Calculated properties

According to CCSD(T)//ωB97X-D3(BJ), the Br-loss channel forming SnF₂⁻ in DEA to gaseous SnF₂Br (remark: not checked against measurements) has a minimum energy thermochemically required for the reaction at 0 K of -0.06 eV.

At the B2GP-PLYP-D3(BJ)//ωB97X-D3(BJ) level, the gas-phase dissociative electron attachment e⁻ + Ru(PhEt)(chd) → Ru(chd)⁻ + PhEt (PhEt: ethylbenzene, chd: 1,3-cyclohexadiene) (remark: not checked against measurements) shows a minimum energy thermochemically required for the reaction at 0 K of 3.25 eV.

According to ωB97M-V//ωB97X-D3(BJ), the gas-phase electron-impact dissociative ionization e + SnF₃I → SnF₃⁺ + I + 2e (remark: not checked against measurements) has a minimum energy thermochemically required for the reaction at 0 K of 12.53 eV.

At the ωB97M-V//ωB97X-D3(BJ) level, the electron-induced heterolytic cleavage SiOClBr → SiOCl⁺ + Br⁻ in the gas phase (remark: not checked against measurements) shows a minimum energy thermochemically required for the reaction at 0 K of 9.59 eV.

At the r²SCAN-D4//ωB97X-D3(BJ) level, the gas-phase dissociative ionization e⁻ + BH(NMe2) → B(NMe2) + H⁺ + 2 e⁻ (remark: not checked against measurements) shows a minimum energy thermochemically required for the reaction at 0 K of 16.88 eV.

According to ωB97M-V//ωB97X-D3(BJ), the gas-phase electron-impact dissociative ionization e + ClOF → ClO⁺ + F + 2e (remark: not checked against measurements) has a minimum energy thermochemically required for the reaction at 0 K of 12.35 eV.

According to ωB97M-V//ωB97X-D3(BJ), the gas-phase dissociative ionization e⁻ + SbCl2(OEt) → SbCl(OEt) + Cl⁺ + 2 e⁻ (remark: not checked against measurements) has a minimum energy thermochemically required for the reaction at 0 K of 16.53 eV.

According to r²SCAN-D4//ωB97X-D3(BJ), the process SiH₂Cl(g) + e⁻ → SiHCl(g) + H⁺(g) + 2e⁻ (remark: not checked against measurements) has a minimum energy thermochemically required for the reaction at 0 K of 16.36 eV.

According to PBE0-D3(BJ)//ωB97X-D3(BJ), the dissociative attachment process e + BOCl → Cl⁻ + BO in the gas phase (remark: not checked against measurements) has a minimum energy thermochemically required for the reaction at 0 K of 1.64 eV.

According to B2GP-PLYP-D3(BJ)//ωB97X-D3(BJ), the H-loss channel forming TeCl⁻ in DEA to gaseous TeHCl (remark: not checked against measurements) has a minimum energy thermochemically required for the reaction at 0 K of 0.21 eV.

According to PBE0-D3(BJ)//ωB97X-D3(BJ), the gas-phase dissociative ionization e⁻ + NiF(dmap) → NiF + dmap⁺ (rearranged) + 2 e⁻ (dmap: 1-dimethylamino-2-propoxo) (remark: not checked against measurements) has a minimum energy thermochemically required for the reaction at 0 K of 9.51 eV.

According to B2GP-PLYP-D3(BJ)//ωB97X-D3(BJ), the gas-phase ion-pair formation e⁻ + Ta(NtBu)Br → Ta(NtBu)⁺ + Br⁻ + e⁻ (remark: not checked against measurements; a ground state's spin is unsure) has a minimum energy thermochemically required for the reaction at 0 K of 7.46 eV.